With r2SCAN ΔSCF on r2SCAN+rVV10 geometries, we obtain for an O atom (in C10H9Co2O4; bonded to C; O-C 1.14 Å; one of 2 alike) of reacted dicobalt hexacarbonyl tert-butylacetylene (split into C10H9Co2O4 (on Ir), 2 × CO (on Ir) and H (on Ir)) on Ir(111) (clean surface) (surface coverage 0.63 nm⁻²) (remark: its lab check passed, but had no case like this; other products may be lower; a charge-transfer final state, so the main line may lie higher) an O 1s BE (vs. EF, one-point calibration to experiment) of 532.32 eV.

Calculations on sphalerite-type BeO with Zn occupying 33.3% of the cation sublattice (0 GPa, Be32Zn16O48 quasirandom supercell, single configuration) with PBEsol (remark: not checked against measurements) yield an a lattice parameter of 4.047 Å.

With r2SCAN ΔSCF on r2SCAN+rVV10 geometries, we obtain for a surface O atom (bonded to 2 Zr, and to W of the adsorbate; 0.1 Å below the adsorbate-free surface's top heavy atom) beside the adsorbed product of the step WF5* → WF4* + F* (earlier: WF6 dissociates at its bond to F) on clean m-ZrO2(-111) (surface coverage 0.75 nm⁻²) (remark: its lab check passed, but had no case like this; the product may have lower forms) an O 1s BE (vs. E_vac of the adsorbate-free surface, one-point calibration to experiment) of 536.36 eV, an O 1s relative binding energy (substrate line set to zero) of 1.21 eV, an O 1s XPS shift due to initial-state effects, measured from the substrate's own peak of 0.85 eV and a relaxation contribution to the O 1s chemical shift with respect to the substrate peak of 0.36 eV.

Calculations on SiF4 on Ru/Si-terminated RuSi(110) (CsCl type) with 12.3 F/nm² precoverage (0.97 nm² surface supercell) with RPBE//rev-vdW-DF2 (remark: the same calculation in rev-vdW-DF2 missed its lab check on clean surfaces; the surface itself rearranges; the layer rearranges into a lower form than its reference; an adsorbed state may be short-lived; the layer has a lower arrangement that the search missed; may include a further rebuilding of the surface) yield an adsorption energy, with more negative values meaning stronger binding of 0.25 eV and an adsorption energy penalty vs. the clean surface (positive = weaker binding) of 0.15 eV.

With HSE06-D3(BJ)//r2SCAN+rVV10, we obtain for the reaction Cd* + 2 F* + Si(CH3)3(OCH3)(g) → Cd vacancy + CdF(OCH3)(g) + SiF(CH3)3(g) at a top Cd atom (originally bonded to 7 F) on (111) CdF2 surface (surface unit cell of 1.50 nm²) (remark: r2SCAN+rVV10 missed its lab check on which materials etch) an overall reaction energy, normalised to the number of atoms removed of 4.10 eV.

Calculations on a Si atom (in C3H9Si; bonded to 3 C, and to As of the surface) of the adsorbed product of the step SiMe3(NMe2) → SiMe3* + NMe2* on bare InAs(110) (coverage 0.64 per nm²) with r2SCAN ΔSCF on r2SCAN+rVV10 geometries (remark: its lab check passed, but had no case like this; the product may have lower forms) yield a Si 2p3/2 BE (vs. E_vac of the adsorbate-free surface, one-point calibration to experiment) of 104.95 eV.

Calculations on a single Zn adatom at a close-packed step of fcc Co(100) with RPBE yield a distance to the closest Co atom at the foot of the step of 2.54 Å, a Bader charge at the step's foot of 0.11 e and a magnitude of the Hirshfeld spin moment at the step's foot of 0.08 μ_B.

With RPBE on r2SCAN geometries, we obtain for interstitial Pt in amorphous Ta36Si14N50 (initially placed in the largest voids and relaxed, averaged over sites) (remark: not checked against measurements; a learned potential made the glass; the glass settled further at some sites; an estimate, as the glass settled further at some sites) a solution energy referenced to bulk Pt of 0.50 eV.

With ωB97M-V//ωB97X-D3(BJ), we obtain for the post-reaction complex of the gas-phase protolysis Si(OCH3)2(OH)2 + H2O → Si(OCH3)(OH)3 + CH3OH (singlet state) (remark: not checked against measurements) an enthalpy minus the summed enthalpies of the isolated reactants, all at 298 K of -30.8 kJ/mol.

With LAK on r2SCAN geometries, we obtain for a Ga atom (bonded to 5 O; 3.56 Å from the defect) at an O vacancy holding two H (charge +2; as one H on metal and a hydroxyl; the missing O was bonded to 1 In, 2 Ga and 1 Zn; nearest metals Ga at 1.8 Å, Ga at 2.3 Å, In at 2.4 Å, Zn at 2.8 Å and Ga at 3.4 Å) in amorphous oxide with a metal composition of In:Ga:Zn = 2:3:1 (remark: such values missed their lab check; a learned potential made the glass) a gallium-71 quadrupolar coupling C_Q of 12.9 MHz.

Calculations on the reaction O-SiH2(NEt2)* + H2O → O-SiH(NEt2)(OH)* + H2 (co-reactant's ligand exchange; following O-H* + SiH2(NEt2)2 → O-SiH2(NEt2)* + HNEt2; the grafted Si is bonded to one O of the surface) on (101) face of α-cristobalite (SiO2) bearing 4.9 single silanols (≡Si–OH) per square nanometre (1.63 nm² surface cell) with r2SCAN+rVV10 (remark: charges from the smooth valence density) yield a QTAIM charge on the reacting Si atom at the transition state of 3.02 e.

Calculations on the encounter complex for gas-phase conversion of HfH(CH3O)3 and AlH3 into HfH2(CH3O)2 and AlH2(CH3O) by ligand exchange (singlet state) with ωB97M-V//ωB97X-D3(BJ) (remark: not checked against measurements) yield an enthalpy minus the summed enthalpies of the isolated reactants, all at 298 K of -122.1 kJ/mol.

With ωB97M-V/SMD//B3LYP-D4 with no outer waters, we obtain for the uncharged aqueous species [Co(C4H3O6)(H2O)3] (octahedral, singlet, ligand bound by 1 alcohol O and 2 carboxyl O, protonated at alcohol O; ligand, in any protonation state: L-tartrate) a HOMO eigenvalue of -9.546 eV, a lowest unoccupied molecular orbital (LUMO) energy (state may be diffuse) of -0.037 eV, a solvation energy from a continuum solvent model of -248.2 kJ/mol and a molecular dipole moment of 21.65 D.

Calculations on the homogeneous gas-phase protolytic reaction between SiI(CH3)3 and HI producing SiI2(CH3)2 and CH4 with ωB97X-D3(BJ) yield a R_Si–C (reacting bond in reactant 1) of 1.86 Å, a MBO of the reacting Si–C bond in reactant 1 of 1.16, a Hirshfeld partial charge on the Si atom of the first reactant of 0.35 e, a H–I bond length (reacting bond, second reactant) of 1.61 Å and a second-reactant Mayer bond order for the H–I bond that undergoes reaction of 0.99.

With DD-r2SCAN + one-dimensional multiphonon theory with HSE06 coupling, we obtain for a missing C atom paired with a F-on-C substitution in 4H-carborundum (P63mc) (hexagonal and quasi-cubic C sites, net spin 1 μB at charge +2 and 0 μB at charge +1, metastable configuration at charge +2) (remark: it has rearranged away from the named sites; from an extrapolated curve; such values missed their lab check badly, and real capture can be far faster) a σp (direct multiphonon, 300 K, q = +1) of 2.2e-17 cm².

With PBEsol ΔSCF on r2SCAN+rVV10 geometries, we obtain for an O atom (in C8H19N2OW; bonded to H and W; accepting an H bond from O) of the adsorbed product of the step O-W(NtBu)2(NMe2)* + H2O → O-W(NtBu)2(OH)* + HNMe2 (earlier: W(NtBu)2(NMe2)2 binds at O-H and loses NMe2 as HNMe2) on amorphous InGaZnO4 with a surface OH density of 6.9 nm⁻² (surface coverage 0.86 nm⁻²) (remark: its lab check passed, but had no case like this; one small patch, and a learned potential made the glass; the surface is metastable, as it has a lower form; the product may have lower forms) an O 1s BE (vs. E_vac of the adsorbate-free surface, one-point calibration to experiment) of 536.55 eV and an O 1s relative binding energy (substrate line set to zero) of 1.91 eV.